First-principles data

## Pb3Nb2TiO9 in P-3m1, on the lattice of Ba3Nb2TiO9
optB86b-vdW results
density of states within about 0.4 eV of the Fermi level: 0.337 states/eV per atom

## ZrCrAs in Pnma, #62
LDA results
density of states within about 0.4 eV of the Fermi level: 0.812 states/eV per atom
largest spin moment on one atom: 1.911 μB

## Li7Mg5Ni4Ag2 in Cm, +1% biaxial strain in the (001) plane, other dimensions held
HSEsol results
density of states within about 0.4 eV of the Fermi level: 0.319 states/eV per atom

## ordered ScIn₂Te₁.₅S₂.₅ in Pm, #6, under +1.5% shear between [100] and [010]
rev-vdW-DF2 results
density of states within about 0.4 eV of the Fermi level: 0.332 states/eV per atom
energy relative to the unstrained cell: 0.367 meV/atom
shear stress: 0.283 GPa

## Ni₅Cu₂Al₇ in Cmmm, #65
AM05 results
density of states within about 0.4 eV of the Fermi level: 0.316 states/eV per atom

## Y₄Ir₇Si₆ in Im3̄m, #229
HSE06 results
density of states within about 0.4 eV of the Fermi level: 0.312 states/eV per atom

## Hf2FeCo3 in P63/mmc
LDA results
density of states within about 0.4 eV of the Fermi level: 1.167 states/eV per atom
spin polarisation near the Fermi level: -2.09 %
largest spin moment on one atom: 0.308 μB

## Au12In3Sb in Fmm2
GGA-PBEsol results
density of states within about 0.4 eV of the Fermi level: 0.304 states/eV per atom

## SrMgNiPdSi₂ in P2₁/m, #11
r²SCAN results
density of states within about 0.4 eV of the Fermi level: 0.422 states/eV per atom
energy relative to the P2/m order: 0.794 meV/atom

## Ru₂VO₆ in P4̄2₁m, #113
LDA results
density of states within about 0.4 eV of the Fermi level: 0.515 states/eV per atom

## Sb₄MnSe₈ in R3̄m, #166
MS0 results
density of states within about 0.4 eV of the Fermi level: 0.371 states/eV per atom
spin polarisation near the Fermi level: 9.09 %
largest spin moment on one atom: 4.099 μB

## SrLaVO₄ in Cmmm, #65
GGA-PBEsol results
density of states within about 0.4 eV of the Fermi level: 0.348 states/eV per atom
spin polarisation near the Fermi level: 54.39 %
highest zone-centre vibration of the computed cell: 661.8 cm⁻¹
largest spin moment on one atom: 1.355 μB
energy relative to the I4mm order: 4.724 meV/atom

## Sc₅Al₃C in P6₃/mcm, #193
BEEF-vdW results
density of states within about 0.4 eV of the Fermi level: 0.818 states/eV per atom

## Fe₃CoPtNi₇ in Pmmm, #47, -0.5% (001) biaxial strain
HSE06 results
density of states within about 0.4 eV of the Fermi level: 0.190 states/eV per atom
spin polarisation near the Fermi level: -0.73 %
largest spin moment on one atom: 3.526 μB
energy relative to the unstrained cell: 0.404 meV/atom
mean in-plane stress, positive in tension: -1.274 GPa

## Co₆PtGe₄ in P3m1, #156, -1.5% (0001) biaxial strain
LDA results
density of states within about 0.4 eV of the Fermi level: 1.142 states/eV per atom
spin polarisation near the Fermi level: -24.26 %
largest spin moment on one atom: 0.939 μB

## Pt3Ni2CuAl6 in Cmmm
vdW-DF-C09 results
density of states within about 0.4 eV of the Fermi level: 0.353 states/eV per atom

## Y3As2Bi in P-3m1, P-3m1 order with 33% unlike pairs
LAK results
density of states within about 0.4 eV of the Fermi level: 0.166 states/eV per atom

## Zr₃PdSi₃ in C2/m, #12, +1.5% (001) biaxial strain
GGA-PBEsol results
density of states within about 0.4 eV of the Fermi level: 0.459 states/eV per atom
energy relative to the unstrained cell: 6.918 meV/atom
mean in-plane stress, positive in tension: 4.262 GPa

## Pt₂Al in Pnma, #62, +2.4% biaxial strain in (010), no Poisson relaxation
r²SCAN results
density of states within about 0.4 eV of the Fermi level: 0.360 states/eV per atom
energy relative to the unstrained cell: 23.46 meV/atom
mean in-plane stress, positive in tension: 9.925 GPa

## PtIrNiSi₃ in Pm, #6
HISS results
density of states within about 0.4 eV of the Fermi level: 0.130 states/eV per atom

## Fe₂CoMn₃ in P2/m, #10, -1.5% biaxial strain in (010), no Poisson relaxation
r²SCAN results
remark: doubtful
density of states within about 0.4 eV of the Fermi level: 1.072 states/eV per atom
largest spin moment on one atom: 2.362 μB

## VTi2Si3C6 in P3m1
TASK results
density of states within about 0.4 eV of the Fermi level: 0.263 states/eV per atom

## Co6Mg3Al2Si in Immm
AM05 results
density of states within about 0.4 eV of the Fermi level: 0.695 states/eV per atom

## Cu3Mo13 in Amm2
optPBE-vdW results
density of states within about 0.4 eV of the Fermi level: 0.825 states/eV per atom